First-principles data

HSE06 predicts that InGa4Al2Sb7 (space group R3m) (-1.5% biaxial strain in the (0001) plane) has a calculated minimum direct band gap of 0.712 eV. Experimentally, unstrained ZnSnP2 (I-42d) has a band gap of 1.66 eV (298 K, direct). B3LYP gives chalcopyrite ZnSnP$_{2}$ (under biaxial strain of +2% in the (001) plane) a calculated minimum direct band gap of 1.718 eV and a median photon energy hν for optical transitions of 4.974 eV.